## Sc3Zr3NiTe2 (P-62m, no. 189)
r²SCAN results
electrons per atom (filled shells, Sc 3d): 1.9
band centre from the Fermi level (filled shells, Sc 3d): -1.38 eV
electrons per atom (filled shells, Zr 4d): 3.4
band centre from the Fermi level (filled shells, Zr 4d): -1.77 eV
electrons per atom (filled shells, Ni 3d): 8.8
band centre from the Fermi level (filled shells, Ni 3d): -2.18 eV

## FeRh2Ir2 (Immm)
r²SCAN results
bulk modulus: 284 GPa

## Rb2Na2PaSe4 (C2/m, no. 12)
r²SCAN+rVV10 results
volume: 30.4 Å³ per atom

## Ba2AgGa3Ge4 (P-4m2, no. 115)
r²SCAN results
mean Bader charge (Ba): 1.27 e
mean Bader charge (Ag): -0.30 e
mean Bader charge (Ga): 0.04 e
mean Bader charge (Ge): -0.59 e

## C13H11Cl2N (P-1)
r²SCAN+rVV10 results
nearest neighbours (C–H): 1.08 Å
nearest neighbours (C–N): 1.32 Å
nearest neighbours (C–C): 1.37 Å
nearest neighbours (C–Cl): 1.74 Å

## Sb2AsSe2 (C2/m, no. 12)
r²SCAN+rVV10 results
field gradient Vzz (As): -9.66 ×10²¹ V/m²
field gradient's asymmetry (As): 0.67
quadrupole coupling size (As): 72.6 MHz
highest NQR line (As): 38.9 MHz

## YICl (C2/m)
r²SCAN+rVV10 results
mean electron mass: 1.40 electron masses

## Y4CuGa3 (P4/mmm)
r²SCAN results
energy of formation: -0.55 eV per atom

## La2ZnO4 (Pnma, no. 62)
r²SCAN results
mean electron mass: 0.63 electron masses

## Cu3Cr8SnS16 (R3m, no. 160)
r²SCAN results
volume: 17.8 Å³ per atom

## Y8As3NSe4 (R-3m, no. 166)
r²SCAN results
permittivity at 633 nm (ε1): 2.4
permittivity at 633 nm (ε2): 2.3

## Nb2MoRh9 (P4/mmm, no. 123)
r²SCAN results
unscreened plasma energy of free electrons: 5.31 eV
least unscreened plasma energy over polarisations: 4.98 eV
lowest plasmon: 9.69 eV
sunlight absorbed by an opaque piece: 32 %
daylight through a 10 nm film: 7 %
width of hyperbolic range: 0.00 eV

## SrZn2Al2 (I4/mmm, no. 139)
r²SCAN results
elastic constant (C11): 129 GPa
elastic constant (C12): 13.1 GPa
elastic constant (C13): 44.2 GPa
elastic constant (C33): 103 GPa
elastic constant (C44): 53.9 GPa
elastic constant (C66): 40.7 GPa

## DyNi2B2 (C2/c, no. 15)
r²SCAN results
energy of formation: -0.61 eV per atom

## ZnSe2O5 (C2/c)
r²SCAN shifted to the HSE06 gap results
onset of direct absorption at 1 per μm: 4.81 eV
computed onset above band gap: 0.33 eV
onset of direct absorption at 10 per μm: 4.88 eV
direct absorption at 589 nm: 0.00 per μm
efficiency of an ideal solar cell 0.5 μm thick by direct absorption: 0.0 %

## C14H12O5 (P-1)
r²SCAN+rVV10 results
bulk modulus: 13 GPa